We ran DD-PBE0 on HSE06 geometries on the platinum-fluorine pair (Pt$_{\mathrm{Si}}$–F$_{\mathrm{i}}$) in Si (charge 0, spin 1/2, about Cs symmetry, nucleus: Si with 3 Si at 2.34 to 2.36 Å and 1 Pt at 2.35 Å, 2.35 Å from the atom with the most spin, mean of 2 alike) (remark: sensitive to the k-mesh; rough, as it's sensitive to the k-mesh; the isotropic part lacks core polarization) and found that its isotropic ²⁹Si hyperfine coupling a is -77.0 MHz and its axial ²⁹Si hyperfine coupling b (A∥ = a + 2b) is -16.1 MHz.